Computed values

We ran HSE06+BSE on fergusonite LaNbO4 (C2/c) (remark: doubtful) and found that its E$_b$ (lowest direct exciton) is 0.750 eV and its n$_{BSE}$(589 nm) is 2.198. When it is measured, the refractive index is 2.2 (at 589 nm, greatest principal value).

We ran HSE06+BSE on GaAcF$_6$ (No. 166) (pressurized to 16 GPa) and found that its E$_b$ (lowest direct exciton) is 1.201 eV and its n$_{BSE}$(589 nm) is 1.654.